4-atom rhenium nucleus on clean WC(0001) (W-terminated), lowest heaped or upright form
functional: r²SCAN+rVV10
d_min(Re-Re) in the cluster: 2.40 Å
shortest bond length to surface W: 2.53 Å
Σq_Bader over the cluster atoms: -0.91 e
net spin magnetisation of the cluster by Hirshfeld partitioning: 1.5 Bohr magnetons
adhesion energy relative to the free cluster frozen in its supported geometry (positive = bound): 15.23 eV

adsorbed rhenium cluster of 2 atoms on single-layer WS2, lowest flat-lying form
functional: r²SCAN+rVV10
d_min(Re-Re) in the cluster: 2.10 Å
shortest bond length to surface S: 2.28 Å
Σq_Bader over the cluster atoms: 0.52 e
net spin magnetisation of the cluster by Hirshfeld partitioning: 1.5 Bohr magnetons
adhesion energy relative to the free cluster frozen in its supported geometry (positive = bound): 1.76 eV